First-principles data

In3IrLa8 (space group P63mc) by r²SCAN -> mean La Bader volume 27.8 Å3, mean Ir Bader volume 35.4 Å3, mean In Bader volume 42.2 Å3
PtIrLaP2 (space group P4/nmm) by r²SCAN -> mean La Bader volume 19.3 Å3, mean Ir Bader volume 18.7 Å3, mean Pt Bader volume 19.4 Å3, mean P Bader volume 15.1 Å3